Calculated properties

* rutile SnO2 (#136), O_i center, net spin 1 μB at charge +1 and 0 μB at charge 0: r2SCAN meta-GGA (remark: one charge would lose its carrier to a band; such values missed their lab check) effective harmonic phonon energy of the q = +1 potential energy curve in the +1/0 configuration coordinate diagram 20 meV, Franck–Condon relaxation energy in charge state 0 after a vertical transition from charge state +1 1.47 eV, S (q = 0, from the q = +1 geometry) 48, effective harmonic phonon energy of the q = 0 potential energy curve in the +1/0 configuration coordinate diagram 27 meV
* gas-phase dissociative ionization e⁻ + Zr(NHMe)(NMe2)3 → Zr(NMe2)3 + NHMe⁺ (rearranged) + 2 e⁻: PBE0-D3(BJ)//ωB97X-D3(BJ) (remark: not checked against measurements) thermochemical threshold at 0 K 9.93 eV
* 4H-SiC, P_Si–Va_Si center, 4H polytype, charge -3, Cs symmetry, local vibrational mode: the 2nd highest of 3 found about its light atoms, mostly of atoms other than the defect's P, in a phonon gap: r2SCAN meta-GGA (remark: the defect has a further local mode, which wasn't calculated) fractional contribution to the mode kinetic energy from a C neighbour 1.85 Å away from the P of the defect 0.45, fraction of the mode's kinetic energy on a nearby C atom 0.15, fractional contribution to the mode kinetic energy from a C neighbour 1.84 Å away from the P of the defect 0.07, mode kinetic energy fraction on the defect P 0.06
* substitutional Cu on the Al site at the NiAl(110)/Ru(0001) coincidence interface, substituting on the most compressed Al site, one solute atom per 0.93 nm², matched at 8:15 surface cells, rotated by 30°, Ru strained by -0.2% and -2.2%: r2SCAN meta-GGA (remark: not checked against measurements; an idealized interface, with no sites tried inside the Ru) segregation energy from substitutional solution in the NiAl bulk (negative when the solute is bound) 0.00 eV
* the aqueous cleavage of the Ti-N bond of Ti(NH2)3-NHTi(NH2)3 (a cluster model of a nitrogen-rich nitride of Ti) by HF with H3O⁺, 3 further explicit waters, etchant at 1 mol/L, its parts already together, a path on which the metal first binds the new group: ωB97M-V/SMD//B3LYP-D4 (remark: this method missed its lab check; includes the metal's uptake of water; the metal may hold too few waters; forms with a further bridge, which can be much lower, were left out) relative Gibbs energy ΔG of the intermediate (bond uncleaved, incoming non-water group bound to the metal, 25 °C, separated reactants as zero) -577.7 kJ mol⁻¹, free energy of the second transition state (Ti–N bond breaking) relative to the isolated reactants at 25 °C -527.7 kJ mol⁻¹
* amorphous indium-zinc oxide (1:2 In:Zn), O atom (bonded to 1 In and 3 Zn; 2.90 Å from the defect) (the higher in coupling of 2 such) at an O vacancy holding two H (charge +2; as one H on metal and a hydroxyl; the missing O was bonded to 1 In and 3 Zn; nearest metals Zn at 1.9 Å, Zn at 2.0 Å, In at 2.2 Å, Zn at 2.2 Å and Zn at 2.8 Å): HSE06 on r2SCAN geometries (remark: such values missed their lab check; a learned potential made the glass) ¹⁷O quadrupole coupling C_Q (eQV_zz/h) -1.37 MHz
* bare Cu(100) surface, ordered monolayer of the phosphonic acid C11H26NO3P (R-PO(OH)2 → RPO3H* + ½ H2, R = 11-aminoundecyl), 4.51 molecules per nm², 2 per cell: r2SCAN+rVV10 on rev-vdW-DF2 geometries (remark: not checked against measurements) energy of reaction per attached molecule starting from the unfunctionalised substrate and the gas (negative if downhill) -3.04 eV, WF of the uncoated surface 4.65 eV
* gaseous AuI, name: gold monoiodide: binary-encounter-Bethe (BEB) theory on G0W0 levels//ωB97X-D3(BJ) (remark: not checked against measurements) total electron ionization cross section at 10 eV 0.349 Å², total electron ionization cross section at 12 eV 1.45 Å², total electron ionization cross section at 15 eV 3.63 Å², total electron ionization cross section at 20 eV 6.55 Å², total electron ionization cross section at 30 eV 10.0 Å², total electron ionization cross section at 50 eV 12.2 Å²
* gas-phase dissociative electron attachment e⁻ + B(CH2Ph)Cl2 → B(CH2Ph)Cl⁻ + Cl: CCSD(T)//ωB97X-D3(BJ) (remark: not checked against measurements) thermochemical threshold at 0 K 4.27 eV
* hydrogen-passivated Si0.5Ge0.5(100)-2×1 surface with a single H bonded to every dimer atom, etch step (*Ge)(*Si)(*SiH)GeH + H2O(g) → (*Ge)(*SiH)GeH(OH) + *SiH (H2O breaking the Ge-Si back bond), at the Ge that starts bonded to H at 1.54, Si at 2.40, Si at 2.46 and Ge at 2.44 Å, whose 2.40 Å bond breaks, 1.22 nm² cell: transition-state theory on HSE06-D3(BJ)//r2SCAN+rVV10 (remark: r2SCAN+rVV10 missed its lab check on barriers; one random arrangement of the alloy) log base 10 of the number of barrier crossings per second per open site from the gas at 25 °C and 1 Torr -25.4, log base 10 of the number of barrier crossings per second per open site from the gas at 250 °C and 1 Torr -13.5, log base 10 of the number of barrier crossings per second per open site from the gas at 600 °C and 1 Torr -7.1, log10 of the rate constant in s⁻¹ for passage from the adsorbed state through the TS at 25 °C -19.5, log10 of the rate constant in s⁻¹ for passage from the adsorbed state through the TS at 250 °C -6.5
* wurtzite ZnO alloyed with Na and B at 4.17% and 4.17% of the cation sites, respectively, stress-free, one quasi-random Zn44Na2B2O48 cell, uniform polarization reversal through the layered hexagonal structure: DFT-LDA (remark: the same calculation in r2SCAN+rVV10 missed its lab check; real films switch at far lower fields) Ec,int from the path's maximum slope, forward direction 24.2 MV/cm, intrinsic coercive field for backward switching, from the steepest slope of the energy path 24.1 MV/cm
* isolated Ta_ad on Pt(111) (biaxial tension, ε = 1.5%): r2SCAN+rVV10 (remark: not checked against measurements; the slab's magnetism may be an artefact) activation energy for adatom hopping along the easiest direction 0.364 eV
* 2H-MoS2 (#194), Va_Mo–H_i center, 2H polytype, at the measured lattice, charge -3, atom: S with 1 H at 1.36 Å and 2 Mo at 2.43 Å, 1.4 Å from the defect: PBEsol ΔSCF on r2SCAN geometries (remark: such values missed their lab check, which had only other elements; an unsure alignment) S 2p XPS chemical shift relative to the defect-free host -0.50 eV
* amorphous gallium-zinc oxide (5:1 Ga:Zn), O atom (bonded to 2 Ga and 1 Zn; 2.48 Å from the defect) at an O vacancy holding two H (charge +2; as one H on metal and a hydroxyl; the missing O was bonded to 2 Ga and 1 Zn; nearest metals Ga at 1.8 Å, Ga at 2.1 Å, Zn at 2.5 Å, Ga at 2.9 Å and Ga at 3.1 Å): r2SCAN meta-GGA (remark: not checked against measurements; a learned potential made the glass; without the cell's charged background, about 0.2 eV higher per unit of positive charge; with the core hole its sign may differ) initial-state O 1s core-level binding energy shift relative to the O average in the defect-free film 0.42 eV, initial-state contribution to the O 1s binding energy shift, referenced to the same atom with no defect present 0.66 eV
* Ir interstitial in hydrogenated amorphous silicon carbonitride (a-SiCN:H, 21 at.% H), mean over cells' lowest sites: DD-PBE0 on r2SCAN geometries (remark: not checked against measurements; the glass is a bond-switching model; the guest binds to a flaw of the glass in some cells; a charge between them is left out, as it didn't stay on the guest) (-/+) charge transition level above the VBM 2.54 eV
* aqueous [Ru(C3H4N2)2(OH)(H2O)3]²⁺, octahedral, doublet, ligand bound by 2 ring N, protonated at ring N ×2; ligand, in any protonation state: pyrazole: ωB97M-V/SMD//B3LYP-D4 with 12 explicit outer waters intrinsic atomic orbital charge summed over the explicit outer waters 0.37 e
* gaseous Sc(NMe2)2(OH), name: bis(dimethylamido)(hydroxo)scandium: binary-encounter-Bethe (BEB) theory on G0W0 levels//ωB97X-D3(BJ) (remark: not checked against measurements) maximum of the total ionization cross section σ_ion(E) for electron collisions 24.1 Å², electron energy at the ionization cross section maximum 74 eV
* RuSi (ruthenium silicide) (#221), under a constant hydrostatic pressure of 4 GPa, in tension along [111], other stresses relaxed, stress and strain counted from the hydrostatic state: r2SCAN meta-GGA (remark: past the first instability in r2SCAN) deformation enthalpy at 10% elongation 75.1 meV per atom, deformation enthalpy at 12.5% elongation 110.1 meV per atom, deformation enthalpy at 15% elongation 147.9 meV per atom, deformation enthalpy at 17.5% elongation 187.1 meV per atom, deformation enthalpy at 20% elongation 226.8 meV per atom, deformation enthalpy at 22.5% elongation 266.6 meV per atom
* a-In–Ga–Zn–O with cation ratio In:Ga:Zn = 2:1:1, Ga atom (neighbours O at 1.84, 1.89 and 1.95 Å; nearest metal In at 2.97 Å; 1.75 Å from the defect) with the most spin in its sphere at an O vacancy with one H 2.0 Å away (charge 0; as H on metal; the missing O was bonded to 1 In, 1 Ga and 1 Zn; the metals nearest to the vacant site are Ga at 1.7 Å, In at 2.3 Å, Zn at 2.6 Å, Zn at 2.9 Å and Ga at 3.4 Å): HSE06 on r2SCAN geometries (remark: not checked against measurements; a learned potential made the glass; this method's Ga and In couplings were 30 to 70% too small in two measured radicals; the isotropic part lacks core polarization; this form is never the stable one in HSE06) ⁶⁹Ga isotropic hyperfine coupling constant 2593 MHz, ⁶⁹Ga hyperfine tensor principal component with the smallest absolute value 2515 MHz, ⁶⁹Ga hyperfine tensor eigenvalue of second-largest magnitude 2517 MHz, principal ⁶⁹Ga HFCC (largest in magnitude) 2746 MHz
* amorphous gallium-zinc oxide (2:1 Ga:Zn), O atom (neighbours Ga at 1.83 Å (which has 4 O), Ga at 1.88 Å (5 O), Ga at 1.91 Å (4 O); 3.2 Å from the defect) at an O vacancy (charge 0; the missing O was bonded to 2 Ga and 1 Zn; nearest metals Ga at 1.5 Å, Ga at 1.6 Å, Zn at 3.3 Å, Ga at 3.3 Å and Ga at 3.5 Å), 1 eV broadening, energy scale calibrated to ZnO's measured peak: LAK with a full core hole on r2SCAN geometries (remark: not checked against measurements; a learned potential made the glass) O K-edge absorption intensity at the top of peak 1 of 3 (as a cross section) 0.96 Mb, O K-edge XAS intensity at the top of peak 2 of 3 (as a cross section) 1.01 Mb, photoabsorption cross-section σ at the 3rd of 3 O K-edge peaks 0.84 Mb
* amorphous In-Ga-Zn oxide (In:Ga:Zn = 1:3:6), O atom (bonded to 1 Ga and 3 Zn; 3.65 Å from the defect) at interstitial H (charge +1; as a hydroxyl; nearest metals Ga at 2.4 Å, Ga at 2.5 Å, Zn at 2.8 Å, In at 3.4 Å and Zn at 3.5 Å): r2SCAN meta-GGA (remark: not checked against measurements; a learned potential made the glass; without the cell's charged background, about 0.2 eV higher per unit of positive charge; with the core hole its sign may differ) initial-state O 1s core-level binding energy shift relative to the O average in the defect-free film 0.34 eV, initial-state contribution to the O 1s binding energy shift, referenced to the same atom with no defect present 0.03 eV
* Ge, Bi_Ge–H_i center, at the measured lattice, charge 0, C3v symmetry, local vibrational mode: the highest of 2, mainly a stretch of Ge-H: r2SCAN meta-GGA (remark: the cell may be too small) anharmonic fundamental frequency in the independent-mode approximation 1726 cm-1, anharmonic first-overtone frequency 3365 cm-1, anharmonic fundamental frequency with H replaced by D 1245 cm-1, frequency ratio r = ω_H/ωD including anharmonicity 1.386, anharmonic frequency shift relative to the harmonic value -5.0 %
* GaN(10-10), with one NH2 on each top Ga and one H on each top N, surface Ga atom (bonded to 3 N, and to O of the adsorbate; 1.9 Å below the adsorbate-free surface's top heavy atom) beside reacted O3 (split into H2NO (with NH2 from the slab, with no bond to the surface) and O2 (on Ga)), coverage 1.01 per nm²: PBEsol ΔSCF on r2SCAN+rVV10 geometries (remark: its lab check passed, but had no case like this; other products may be lower) Ga 2p3/2 core-level shift with respect to the substrate line 0.17 eV
* rutile TiO2 with 2 Ga_Ti and 1 V_O per 8-f.u. cell, lowest arrangement found, (110) film clamped to the lattice of MoO2, space group P1, the ideal rutile cell's axes a ≤ b: DFT (PBEsol) (remark: not checked against measurements; for one orientation of the dopants; the film keeps a shear from its dopants' order) a-axis lattice constant 4.770 Å, lattice parameter b 4.783 Å, cell length c 2.774 Å